{"compound": "InGaZnO4 with an amorphous structure", "system": "Ga atom (bonded to 4 O; to 5 O without the defect; 2.29 Å from the defect) at an O vacancy holding one H (charge +1; as H on metal; the missing O was bonded to 1 In, 1 Ga and 1 Zn; nearest metals In at 1.9 Å, Ga at 2.3 Å, Zn at 2.4 Å, In at 2.8 Å and In at 3.4 Å)", "method": "LAK on r²SCAN geometries", "remark": "such values missed their lab check; a learned potential made the glass", "quadrupole coupling C_Q of ⁷¹Ga [MHz]": 27.9}
{"compound": "wurtzite zinc monoxide", "system": "copper substitutional on zinc paired with an interstitial hydrogen atom, charge 0, Cs symmetry, atom: the defect's H, with 1 O and 1 Cu as neighbours", "method": "DFT-r2SCAN", "single-atom (Einstein) wavenumber (stiffest axis, with all other atoms held) [cm-1]": 3192, "single-atom (Einstein) wavenumber (middle axis, with all other atoms held) [cm-1]": 782, "single-atom (Einstein) wavenumber (softest axis, with all other atoms held) [cm-1]": 732}
{"compound": "α-quartz silicon(IV) oxide", "system": "carbon substitutional on oxygen paired with a carbon substitutional on silicon, charge -1, spin 1/2, about C1 symmetry, nucleus: Si with 4 O at 1.65 to 1.75 Å and 1 C at 2.08 Å, 2.08 Å from the atom with the most spin", "method": "DFT-HSE06", "remark": "this charge is never the stable one; the isotropic part lacks core polarization", "principal ²⁹Si hyperfine value (smallest in size) [MHz]": 27.8, "principal ²⁹Si hyperfine value (middle in size) [MHz]": 28.5, "principal ²⁹Si hyperfine value (largest in size) [MHz]": 31.1}
{"compound": "clean Ru(0001) surface", "system": "inhibitor layer of ethanol (bound by EtOH → C2H5O* + ½ H2), 1.57 nm² cell", "method": "RPBE//r²SCAN+rVV10", "remark": "r2SCAN+rVV10 missed its lab check on layers' densities and losses", "saturation coverage (until sites run out or further molecules gain over 0.7 eV less than the first) [molecules per nm²]": 4.4}
{"compound": "Al impurity at the Sigma 11 (332) symmetric tilt boundary about [1-10] in fcc Cu", "system": "one solute atom per 1.20 nm²", "method": "DFT-r2SCAN", "remark": "only its sign was checked against measurements", "Rice-Wang change in the work of separation per solute atom (negative if embrittling) (solute at its most stable site on either fracture surface) [eV]": -0.05, "change in the work of separation per area (solute at its most stable site on either fracture surface) [J/m²]": -0.01}
{"compound": "elementary step AlH2F* → AlHF* + H* at the Al/Rh-terminated (110) surface of RhAl", "method": "harmonic transition-state theory on rev-vdW-DF2", "remark": "this method missed its lab check on barriers; a bond is so stretched that an adsorbate may be little more than its pieces", "log10 of the backward rate constant in s⁻¹ (300 °C, per site at unit coverages)": 11.7}
{"compound": "Mo(110)-(2×1)-O (θ = 1/2, 3-fold hollow sites)", "system": "N atom (bonded to N, and to 2 Mo of the surface) of intact adsorbed N2O, coverage 0.89 per nm²", "method": "RPBE ΔSCF on r²SCAN+rVV10 geometries", "remark": "not checked against measurements; at best metastable, as a reacted form is lower", "core-level N 1s binding-energy shift (relative to N bonded to N in gaseous N2O, after adding the adsorbate-free surface's work function) [eV]": -6.09}
{"compound": "electron ionization of gaseous BF3(NH3) with neutral loss of BF3 to leave NH3⁺ and 2 free electrons", "method": "PBE0-D3(BJ)//ωB97X-D3(BJ)", "remark": "not checked against measurements", "thermochemical threshold energy at 0 K [eV]": 10.89}
{"compound": "non-crystalline In–Ga–Zn oxide with [In]:[Ga]:[Zn] = 1:1:4", "system": "In atom (bonded to 4 O; 3.52 Å from the defect) at an O vacancy (charge 0; the missing O was bonded to 1 In, 1 Ga and 1 Zn; nearest metals Ga at 1.4 Å, In at 1.8 Å, Zn at 2.5 Å, In at 3.5 Å and In at 3.5 Å)", "method": "HSE06 on r²SCAN geometries", "remark": "such values missed their lab check, which had only other elements; a learned potential made the glass", "quadrupole coupling C_Q of ¹¹⁵In [MHz]": 298}
{"compound": "H elimination from adsorbed cyclo[CH2CH2CH2CH2CH] to adsorbed cyclo[CH2CH2CH2CHCH] plus adsorbed H on the Si-terminated NbSi2(10-12) surface", "method": "harmonic transition-state theory on r²SCAN+rVV10//rev-vdW-DF2", "remark": "the same calculation in rev-vdW-DF2 missed its lab check on barriers", "log10 of the forward rate constant in s⁻¹ (200 °C)": 2.0, "log10 of the forward rate constant in s⁻¹ (300 °C)": 3.9, "log10 of the forward rate constant in s⁻¹ (400 °C)": 5.3, "log10 of the backward rate constant in s⁻¹ (300 °C, per site at unit coverages)": 4.3}
{"compound": "amorphous In-Zn oxide (In:Zn = 1:2)", "system": "In atom (neighbours O at 2.08, 2.13, 2.14 and 2.19 Å; nearest metal Zn at 3.09 Å; 1.88 Å from the defect) at an O vacancy (charge +1; the missing O was bonded to 4 In; nearest metals In at 1.9 Å, In at 2.1 Å, In at 2.5 Å, Zn at 2.9 Å and In at 2.9 Å)", "method": "DFT-r2SCAN", "remark": "a learned potential made the glass; it may ionize in a larger cell; this form is never the stable one in HSE06", "net s spin on the atom (in its PAW sphere) [electrons]": 0.030, "net p spin on the atom (in its PAW sphere) [electrons]": 0.020, "net d spin on the atom (in its PAW sphere) [electrons]": 0.010}
{"compound": "single gas-phase pair of neutral Ne and Ni atoms", "system": "lowest electronic state found, relative to the separate atoms", "method": "scalar-relativistic LDA", "remark": "not checked against measurements", "interaction energy (0.45 Å apart) [eV]": 741.0, "interaction energy (0.5 Å apart) [eV]": 532.3, "interaction energy (0.6 Å apart) [eV]": 294.0, "interaction energy (0.7 Å apart) [eV]": 174.0, "interaction energy (0.8 Å apart) [eV]": 106.4, "interaction energy (0.9 Å apart) [eV]": 64.51}